Q: What does r2SCAN give for O_i in Zr [P63/mmc, hexagonal] (ground-state site, O–Zr coordination number 6, oxygen uptake from H2O with H2 evolution) (remark: this method missed its lab check on heats of solution)?
A: The solution energy (without zero-point energy) is -3.55 eV and the solution energy (with zero-point energy) is -3.78 eV.

Q: What does B2GP-PLYP-D3(BJ)//ωB97X-D3(BJ) give for the gas-phase dissociation CHFCl2 → CHCl2 + F (remark: not checked against measurements)?
A: The bond dissociation energy at 0 K is 4.53 eV.

Task: estimate the r2SCAN-D4/SMD//B3LYP-D4 result for the aqueous cleavage of the Sb-O bond of Sb(OH)2-OSb(OH)2 (a cluster model of the native oxide of a III-V compound of Sb) by HCl (3 further explicit waters, etchant at 1 mol/L, its parts already together, associative path) (remark: this method missed its lab check).
Answer: Gibbs energy of the reactant complex relative to the separated reactants (25 °C) -0.7 kJ/mol, Gibbs energy of the first intermediate relative to the separated reactants (adduct, 25 °C) -0.3 kJ/mol, Gibbs energy of the second transition state relative to the separated reactants (H transfer, 25 °C) 1.8 kJ/mol, Gibbs energy of the second intermediate relative to the separated reactants (adduct, 25 °C) -11.1 kJ/mol and Gibbs energy of the product complex relative to the separated reactants (25 °C) -8.3 kJ/mol

Q: What does LAK on r2SCAN geometries give for an O atom (bonded to 2 In and 2 Zn at 1.96 to 2.19 Å) in amorphous In-Ga-Zn-O (In:Ga:Zn = 1:2:1) (quenched structure 3, no defects) (remark: such values missed their lab check; a learned potential made the glass; the sign means little, as η is near 1)?
A: The quadrupole coupling C_Q of ¹⁷O is 1.43 MHz.

Q: What does LAK on r2SCAN geometries give for a Zn atom (bonded to 4 O at 1.93 to 2.01 Å) (the lower in coupling of 2 such) in amorphous indium-zinc oxide (1:1 In:Zn) (quenched structure 2, no defects) (remark: such values missed their lab check; a learned potential made the glass)?
A: The quadrupole coupling C_Q of ⁶⁷Zn is 12.9 MHz.

Task: estimate the ωB97M-V//ωB97X-D3(BJ) result for the gas-phase dissociation Ru(EtCp)Me(CO)2⁻ → RuMe(CO)2 + EtCp⁻ (remark: not checked against measurements).
Answer: dissociation energy at 0 K 2.60 eV

Q: What does rev-vdW-DF2 give for the splitting of Co(acac)2 adsorbed on Co(0001) into surface-bound Co(CH3C(O)CHC(CH2)O)(acac) and one H adatom (acac: acetylacetonate) (remark: this method missed its lab check; it probably has a faster way to split)?
A: The activation barrier from the adsorbed reactant is 0.32 eV and the energy of the transition state relative to the gas-phase reactant is -2.25 eV.

Task: estimate the B2GP-PLYP-D3(BJ)//ωB97X-D3(BJ) result for the gas-phase dissociative ionization e⁻ + AlMe3(CO) → AlMe3⁺ + CO + 2 e⁻ (remark: not checked against measurements).
Answer: thermochemical threshold energy at 0 K 9.13 eV

Q: What does r2SCAN+rVV10 give for the reaction Sn* + 2 BF3(g) → [2 B in Sn's place, with 2 F adsorbed]* + SnF4(g) at a top Sn atom (originally bonded to 5 O) on clean rutile SnO2(110) surface (cell area 1.29 nm²) (remark: not checked against measurements; sensitive to the slab's thickness; the new atom lies far from the old one's site)?
A: The reaction energy of the conversion is 0.96 eV.

Task: estimate the r2SCAN+rVV10 result for the reaction O-H* + hexyne → O-(hexyne·H)* (hexyne = 3-hexyne) on a-WO3 with 4.1 OH/nm² (W native oxide model) (supercell area of 1.46 nm²) (remark: this method missed its lab check on barriers; one patch of a glass that a learned potential made).
Answer: activation barrier (from the adsorbed state) 1.03 eV and transition-state energy (relative to the separated reactants) 0.12 eV

Task: estimate the ωB97M-V//r2SCAN+rVV10 result for the reaction O-[C3H9Si]* + TaCl5 → O-TaCl4* + [C3H9Si]Cl at a full inhibitor layer of (dimethylamino)trimethylsilane (bound by SiMe3(NMe2) + H* → SiC3H9* + C2H7N; 2.8 per nm²) on a-SiO2 (4.1 OH/nm²) (supercell area of 1.45 nm²) (remark: not checked against measurements; one patch of a glass that a learned potential made; the slab has a lower form).
Answer: reaction energy (from the separated reactants to the adsorbed products) -0.36 eV and reaction energy (from the separated reactants to the separated products) -0.67 eV

Task: estimate the HSE06 on r2SCAN geometries result for a Ga atom (bonded to 6 O; to 5 O without the defect; 3.41 Å from the defect) at an O vacancy holding one H (charge +1; as H on metal; the missing O was bonded to 3 Ga; nearest metals Ga at 1.7 Å, Ga at 1.8 Å, Ga at 2.4 Å, Ga at 3.0 Å and Ga at 3.1 Å) in amorphous Ga2O3 (remark: such values missed their lab check; a learned potential made the glass; includes a lasting rearrangement of the glass).
Answer: quadrupole coupling C_Q of ⁷¹Ga 15.1 MHz

Q: What does LAK on r2SCAN geometries give for an O atom (bonded to 2 In and 2 Zn; 3.71 Å from the defect) at an O vacancy holding one H (charge -1; as H on metal; the missing O was bonded to 1 In, 1 Ga and 1 Zn; nearest metals Zn at 1.6 Å, In at 2.0 Å, Ga at 2.5 Å, Zn at 3.1 Å and Zn at 3.5 Å) in InGaZnO4 (amorphous, quench rate = 270 K/ps) (remark: such values missed their lab check; a learned potential made the glass; it may ionize in a larger cell; metals trap two of the electrons, and in HSE06 such forms are almost never as stable as charge +1; includes a lasting rearrangement of the glass)?
A: The quadrupole coupling C_Q of ¹⁷O is -2.45 MHz.

Task: estimate the LC-ωPBE-D3(BJ)/SMD//B3LYP-D4 with no outer waters result for the aqueous conversion of [Ni(C4H5O6)(H2O)4]⁺ (octahedral, triplet, ligand bound by 1 alcohol OH and 1 carboxyl O, protonated at alcohol O, carboxyl O and coordinated alcohol O) to [Ni(C4H5O6)(H2O)5]⁺ (octahedral, triplet, ligand bound by 1 carboxyl O, protonated at alcohol O ×2 and carboxyl O) (balanced by liquid water; ligand, in any protonation state: L-tartrate) (remark: not checked against measurements).
Answer: standard Gibbs energy change at 25 °C 10.6 kJ/mol

Task: estimate the ωB97M-V//ωB97X-D3(BJ) result for the Zn⁺ + SiH3 dissociation channel of gaseous Zn(SiH3)⁺ (remark: not checked against measurements).
Answer: dissociation energy at 0 K 3.26 eV

Q: What does scalar-relativistic r2SCAN give for the F–Ti pair (neutral atoms, isolated) (for the lowest-energy unrestricted determinant found)?
A: The expectation value of S² (0.9 Å apart) is 3.75, the expectation value of S² (1 Å apart) is 3.75, the expectation value of S² (1.1 Å apart) is 0.76, the expectation value of S² (1.2 Å apart) is 0.76, the expectation value of S² (1.3 Å apart) is 0.77 and the expectation value of S² (1.4 Å apart) is 3.75.